Computed values

Formula & Space group & System & Method & Result \\
\hline
Ba$_{2}$ZnMoN$_{4}$ & #59 & - & r2SCAN shifted to the HSE06 gap & refractive index in the long-wavelength limit 2.48; optical permittivity ε$_{opt}$ 6.13; real refractive index (589 nm) 2.69; long-wavelength birefringence 0.129; birefringence at 589 nm 0.351; photon energy at which the direct absorption coefficient reaches 1 μm⁻¹ 2.16 eV \\
Ag$_{2}$HgRhF$_{8}$ & #10 & - & r²SCAN & average volume per atom 15 Å³ per atom \\
FrY(SeO$_{4}$)$_{2}$ & #147 & - & r²SCAN & Bader partial charge averaged over Fr sites 0.94 e; Bader partial charge averaged over Y sites 2.37 e; Bader partial charge averaged over Se sites 3.03 e; Bader partial charge averaged over O sites -1.17 e \\
CsHBr$_{2}$ & #140 & - & r2SCAN + spin-orbit coupling & magnitude of the valence-band spin splitting 0.00 meV; VB spin-splitting coefficient α 0.00 eV Å; spin splitting Δ$_{CB}$ 0.00 meV; coefficient α of the linear-in-k spin splitting in the conduction band 0.00 eV Å \\
KBaPuO$_{4}$ & #107 & - & r²SCAN & energy above the convex hull 0.0 meV atom⁻¹; cohesive energy per atom 5.36 eV atom⁻¹; density ρ 6.37 g/cm^3; formation energy E$_{f}$ calculated with spin–orbit coupling (SOC) -2.911 eV atom⁻¹ \\
Cu$_{12}$Zn$_{3}$Ga & #123 & - & r²SCAN & real part of the dielectric function at 633 nm -13; imaginary part of the relative permittivity at 633 nm 4.0 \\
RhZn$_{2}$In & #119 & - & r²SCAN & bare plasma frequency ω$_{pl}$ 5.28 eV; root-mean-square Fermi velocity 7.60 ×10⁵ m/s; resistivity–mean free path product (ρλ) 13.7 ×10⁻¹⁶ Ω m²; smallest intraband plasma frequency 4.42 eV; maximum plasma frequency 5.66 eV; ρλ product along the best axis 12.0 ×10⁻¹⁶ Ω m² \\
Ti$_{4}$Mn$_{3}$Cu & #123 & - & r²SCAN & Fermi-level density of states 0.84 per eV per atom \\
CsCuScCl5 & C2/c & - & r2SCAN+rVV10 shifted to the HSE06 gap & photon energy at which the direct absorption coefficient reaches 1 μm⁻¹ 3.23 eV; calculated energy difference ΔE (absorption onset minus band gap) 0.08 eV; photon energy at which the direct absorption coefficient reaches 10 μm⁻¹ 3.43 eV; coefficient of direct absorption for 589 nm light 0.00 per μm; ideal solar cell efficiency for a 0.5 μm thick absorber with direct absorption only 2.7 % \\
CaY3As4 & P2/c & - & r2SCAN+rVV10 & ρλ along the worst axis 40.9 ×10⁻¹⁶ Ω m² \\
InVF$_{6}$ & #163 & - & r2SCAN+U & hole effective mass in the ab plane 26 mₑ \\
Pt$_{2}$SbTe & #160 & - & r2SCAN+rVV10 & bulk elastic modulus 73 GPa \\
CaNi$_{7}$O$_{12}$ & #204 & - & r2SCAN+U & volume-normalised absorption cross-section of a small spherical particle in water over 400–700 nm 20 μm²/μm³; volume-normalised absorption cross-section of a small spherical particle in water over 700–1350 nm 11 μm²/μm³ \\
LaScGe & #129 & - & r²SCAN & real part of the dielectric function at 633 nm 12; imaginary part of the relative permittivity at 633 nm 16 \\
MgScRhO$_{4}$ & #74 & - & HSE & calculated smallest valence-to-conduction band separation at the same k-point 2.87 eV; calculated band gap in the presence of spin-orbit coupling 2.88 eV \\
HfCu$_{4}$Zn$_{5}$ & #123 & - & r²SCAN & ρλ along the worst axis 12.4 ×10⁻¹⁶ Ω m² \\
Sc$_{3}$Cu$_{8}$Zn & #160 & - & r²SCAN & width of the hyperbolic region 0.00 eV; mean ε2 over 800–2500 nm (interband only, no Drude term) 46 \\
Ni$_{14}$SnSb & #123 & - & r²SCAN & Fermi-level density of states 0.95 per eV per atom \\
Ba$_{3}$Mg$_{2}$P$_{4}$ & #12 & - & r2SCAN+rVV10 & average volume per atom 27 Å³ per atom \\
Ba$_{4}$TeSe$_{3}$ & #139 & - & r2SCAN+rVV10 & energy above the convex hull 23 meV atom⁻¹; cohesive energy per atom 4.74 eV atom⁻¹; density ρ 5.00 g/cm^3; formation energy E$_{f}$ calculated with spin–orbit coupling (SOC) -2.300 eV atom⁻¹ \\
NaLi$_{2}$AcAs$_{2}$ & #164 & - & r²SCAN & As quadrupolar coupling constant C$_{Q}$ (absolute value) 7.59 MHz; highest NQR transition frequency for As 3.79 MHz \\
SrLa$_{2}$Se$_{3}$ & #71 & - & r2SCAN+rVV10 & Bader partial charge averaged over Sr sites 1.42 e; Bader partial charge averaged over La sites 1.58 e; Bader partial charge averaged over Se sites -1.53 e \\
FrKSnS$_{3}$ & #12 & tin-119 Mössbauer spectra & r2SCAN+rVV10 & Sn isomer shift relative to CaSnO$_{3}$ or SnO$_{2}$ 1.30 mm/s; Sn Mössbauer ΔE$_{Q}$ 1.38 mm/s; V$_{zz}$ at the Sn nucleus -14.6 ×10²¹ V/m²; asymmetry parameter η of the Sn EFG tensor 0.95 \\
Ba$_{3}$CrZr$_{2}$O$_{9}$ & #12 & - & r2SCAN+U & energy separation to the next valence band of the same spin 0.00 eV \\